{"compound": "near-interface indium dangling bond (backed by two arsenic atoms and one oxygen atom) in a stack of HfO2 on indium-terminated InAs(001)", "system": "0.2 Å into the InAs from interface 1, the upper cation-terminated (001) face of InAs against HfO2", "method": "HSE06", "remark": "one site in one model; shallow levels aren't counted", "charge state stable throughout the band gap of InAs [e]": 1}